Crystal	Case	Functional	Remark	+4/+3 trap level above the valence band edge of amorphous InGa₃Zn₂O₈ [eV]
substitutional N on an O site near the amorphous HfO₂/amorphous InGa₃Zn₂O₈ interface	depth in a-InGa₃Zn₂O₈ = 0.6 Å, relative to interface 1	HSE06 hybrid DFT	one site in one model; a metastable level; the glass itself may hold the carrier; includes a wider rearrangement of the stack; this method missed its lab check	2.03
N_O with added H near the a-Al₂O₃/a-InGa₃Zn₂O₈ interface	depth in a-InGa₃Zn₂O₈ = 6.3 Å, relative to interface 1	HISS	one site in one model; one charge is only metastable; the passivant doesn't stay bonded at the defect; includes a wider rearrangement of the stack; an unsure charge correction; the same calculation in HSE06 missed its lab check	5.19